Calculated properties

We ran HSE (33% exact exchange) defect energies in mass action on GaAs, doped with 10^18.94 cm⁻³ Zn, grown at 600 °C with anion share 0.55 and found that its common logarithm of the number of holes per cubic centimeter is 18.94, its log10 of the number of compensating elementary charges per cm³ is 13.45 and its dopant supersaturation is -0.215 eV.
When SnS grown at 200 °C and anion share 1 with Na and Ge doping concentrations of 10^19.42 and 10^20.7 cm⁻³ is calculated with our DFT code (r2SCAN), the common logarithm of the number of holes per cubic centimeter is 19.43, the log₁₀(solubility/cm⁻³) is 19.20 and the dopant supersaturation is 0.0372 eV.
When InSe containing 10^17.35 Cd atoms/cm³, grown at 650 °C and anion richness 0.6 (0 = anion-poor, 1 = anion-rich) is calculated with VASP (PBEsol with hybrid band edges), the common logarithm of the number of holes per cubic centimeter is 0.6371, the log10 of the number of compensating elementary charges per cm³ is 18.01, the log₁₀(solubility/cm⁻³) is 18.80 and the dopant supersaturation is -0.408 eV.
We ran HSE with exchange set by host (25% Si, 33% Ge) on silicon grown at 610 °C under a hydrogen partial pressure of 10^0 bar with indium and tin concentrations of 10^16.1 and 10^20 cm⁻³ respectively and found that its common logarithm of the number of holes per cubic centimeter is 16.00 and its acceptor binding energy is 0.131 eV.